Computed values

1. MeSH adsorbed on Mo(110), with half a layer of O in threefold hollows (2×1), coverage 0.89 per nm², reacted: split into CH3S (on Mo) and H (on Mo), 1 S-H bond opened: r2SCAN+rVV10 (remark: not checked against measurements; other products may be lower) reactive adsorption energy E$_{ads}$ vs. gas-phase adsorbate (more negative = stronger binding) -2.30 eV
2. monoclinic HfO2 [P21/c], La on Hf's site next to a vacancy of O, on the O site with 3 Hf neighbours at a mean 2.08 Å, net spin 1 μB at charge 0 and 0 μB at charge -1: HISS (remark: the host also self-traps holes; such values missed their lab check) E$_{em}$ for hole capture at q = -1 (vertical, if radiative) 4.23 eV, vertical optical ionization energy, hole to the valence band, initial charge state 0 6.23 eV